Simulation summary

With RPBE on rescaled r2SCAN geometries, we obtain for a free-standing 0.76 nm thick (100) film of Rh (space group Fm-3m) (4 atomic layers, with 6.9 O atoms/nm² adsorbed in an ordered layer on the top face, 300 K, current along [001]) (remark: not checked against measurements) a ballistic-limit G/W (chemical potential shift Δμ = -0.2 eV) of 14.8 G₀/nm, a ballistic-limit G/W (chemical potential shift Δμ = -0.1 eV) of 13.5 G₀/nm, a ballistic-limit G/W (chemical potential shift Δμ = +0.1 eV) of 14.8 G₀/nm and a ballistic-limit G/W (chemical potential shift Δμ = +0.2 eV) of 13.2 G₀/nm.